Calculations on Sc2Si4O11 [P-1] (at a pressure of 6 GPa) with rev-vdW-DF2 yield an electron effective mass of 1.07 mₑ.
Calculations on InGa2Al3As6 [P3m1] (-0.8% uniaxial strain along [11-20]) with HSE06 yield a calculated electronic band gap of 1.37 eV.